First-principles data

formula & symmetry & case & functional & result \\
\hline
CuO (cupric oxide) & #216 & under uniaxial strain of +1.2% in the [110] direction & PBEsol+DMFT & maximum long-time d-shell magnetic moment in the paramagnetic phase 0.935 μ_B; highest instantaneous on-site magnetic moment of the d electrons 0.972 μ_B \\
BaSn2O3 & #74 & - & DSH & calculated minimum direct energy gap 1.873 eV \\